Simulation summary

* ordered Sb2S1.5Te1.5 (P21/m): r2SCAN+D3(BJ) volume 29 Å³ per atom
* rock-salt AgCl (Fm-3m), Au substituting for Ag, 1 in 16: DFT (r2SCAN) calculated widest band gap in the vicinity of the Fermi level 0.980 eV, calculated energy gap between occupied and unoccupied states 0.980 eV [experiment: undoped AgCl (Fm-3m): band gap 3.2 eV (indirect)]
* MoCr3B4 (Amm2), neutral Cr vacancy (VCr) (site 1 of 2), 24-site supercell, all Δμ = 0 relative to the elemental phases: SevenNet-l3i5 (machine-learned potential) formation energy E_f 2.1 eV
* TiNbC2 (R-3m), neutral Ti-on-Nb antisite, 28-atom cell, from the pure elements: MACE-MPA-0 (machine-learned potential) formation energy E_f -0.7 eV